First-principles data

We ran DFT-LDA on Rb₂TeCl₃I₃ (R3m, no. 160) and found that its orientationally averaged effective hole mass (harmonic average) is 0.951 m0.
We ran DFT (PBE) on GeTiO₄ (P-42₁m, no. 113) (+0.8% biaxial strain parallel to (001)) and found that its orientationally averaged effective hole mass (harmonic average) is 1.806 m0, its E(ε) − E(0) is 1.095 meV per atom and its mean biaxial stress (tension positive) is 2.468 GPa.
We ran DFT (PBE) on potassium wolframate (C2/m, no. 12) (under an applied pressure of 3 GPa) and found that its orientationally averaged effective hole mass (harmonic average) is 2.873 m0.
We ran r2SCAN+rVV10 on TiWO5 (I4mm) (on the lattice of HfWO5) (remark: doubtful) and found that its orientationally averaged effective hole mass (harmonic average) is 1.522 m0.
We ran GFN1-xTB (tight binding) on ordered W₀.₅Mo₀.₅S₂ (Pm, no. 6) (+0.75% biaxial strain parallel to (001)) and found that its orientationally averaged effective hole mass (harmonic average) is 0.741 m0, its E(ε) − E(0) is 1.283 meV per atom and its mean biaxial stress (tension positive) is 1.575 GPa.
We ran mBJ on Zr₃SiO₈ (C2/m, no. 12) and found that its orientationally averaged effective hole mass (harmonic average) is 3.073 m0.
We ran DFT (PBE) on ordered Mg₀.₅Zn₀.₅Te (P-4m2, no. 115) (+2.4% (110) biaxial strain, out-of-plane dimension fixed) and found that its orientationally averaged effective hole mass (harmonic average) is 0.272 m0, its E(ε) − E(0) is 8.833 meV per atom and its mean biaxial stress (tension positive) is 1.813 GPa.
We ran r2SCAN meta-GGA on titanium orthosilicate (Cmmm, no. 65) (-0.5% biaxial strain parallel to (001)) and found that its orientationally averaged effective hole mass (harmonic average) is 1.684 m0, its E(ε) − E(0) is 0.682 meV per atom and its mean biaxial stress (tension positive) is -2.429 GPa.
We ran mBJ on double perovskite Cs₂KInF₆ (remark: doubtful: the k-points may have missed a band edge, or a crossing of bands) and found that its orientationally averaged effective hole mass (harmonic average) is 4.111 m0.
We ran DFT (PBE) on Pb₈S₆SeTe (R-3m, no. 166) (uniaxial strain ∥ [0001]: -1.5%, transverse dimensions constant) and found that its orientationally averaged effective hole mass (harmonic average) is 0.139 m0, its E(ε) − E(0) is 1.573 meV per atom and its longitudinal stress in uniaxial tension (+) or compression (−) is -1.132 GPa.
When ordered Mo₀.₇₅W₀.₂₅S₂ (Imm2, no. 44) (uniaxial [001] strain of +0.75%) is calculated with GFN1-xTB (tight binding) (remark: doubtful), the orientationally averaged effective hole mass (harmonic average) is 1.244 m0.
When InGa2AlO6 (R3) (-1.5% uniaxial strain along [0001]) is calculated with r2SCAN meta-GGA, the orientationally averaged effective hole mass (harmonic average) is 1.758 m0.
We ran optB88-vdW on HfZr₂SiO₈ (I-42m, no. 121) (keeping the HfZr₂TiO₈ lattice) and found that its orientationally averaged effective hole mass (harmonic average) is 2.056 m0.
When Cd₂MgS₃ (P3m1, no. 156) (+2.4% biaxial strain parallel to (0001)) is calculated with DFT (PBEsol), the orientationally averaged effective hole mass (harmonic average) is 0.434 m0, the E(ε) − E(0) is 8.449 meV per atom and the mean biaxial stress (tension positive) is 2.358 GPa.
When GeBi₃SbTe₇ (P3m1, no. 156) (+1.2% biaxial strain parallel to (0001)) is calculated with rev-vdW-DF2 (remark: doubtful: the gap is so narrow that the bands may be inverted), the orientationally averaged effective hole mass (harmonic average) is 0.068 m0.
When K₄Ag₂AsBi (Amm2, no. 38) is calculated with TPSS, the orientationally averaged effective hole mass (harmonic average) is 1.563 m0.